Simulation summary

HfTa$_{3}$C$_{2}$ in P6$_{3}$/mmc, neutral H interstitial defect, 48-atom supercell, elemental reference states | SOGGA (remark: doubtful: it includes the strain energy of another functional's geometry) | ΔE$_{f}$ -1.01 eV
Ti$_{8}$In$_{2}$C$_{3}$N$_{3}$ in P$\bar{3}$m1 | r2SCAN+SOC | D(E) averaged from about 0.4 eV below to about 0.4 eV above E$_{F}$ 0.331 states/eV per atom
Sc$_{2}$Te$_{3}$ in C2/m, (010) surface plane, 6.1 Å thick layer | PBEsol | surface energy σ 0.46 J/m²
YPd3Al2 in P63/mmc, neutral Al vacancy, 36-atom cell, from the pure elements | r2SCAN (remark: doubtful) | ΔE$_{f}$ 2.35 eV
ordered PbS$_{0.75}$Se$_{0.25}$ in R$\bar{3}$m, neutral vacant Pb site (next to 6 S), 32-atom supercell, elemental reference states | LDA (remark: doubtful: it includes the strain energy of another functional's geometry) | ΔE$_{f}$ 2.52 eV
Sn$_{2}$Se$_{3}$ in R$\bar{3}$c, (0001) surface plane, 13.0 Å thick layer | r2SCAN+D3(BJ) | E$_{vac}$ − E$_{CBM}$ 4.68 eV
SrBiCuS$_{3}$ in Cmcm | PET-OMat-S (machine-learned potential) | highest Gamma-point phonon wavenumber of the calculated cell 264.6 cm-1
PtB in R$\bar{3}$m, Ni-for-Pt substitution, substitution level 1/14 | r2SCAN (remark: doubtful) | D(E) averaged from about 0.4 eV below to about 0.4 eV above E$_{F}$ 0.211 states/eV per atom